At the r²SCAN+rVV10 level, Ba₂AgGaSe₅ in No. 36 shows a VB1–VB2 splitting of 0.09 eV.
According to r²SCAN+U+rVV10, RbCuCl₃ in No. 60 has a mean Rb Bader volume of 27.4 Å3, a mean Cu Bader volume of 10.5 Å3 and a mean Cl Bader volume of 28.5 Å3.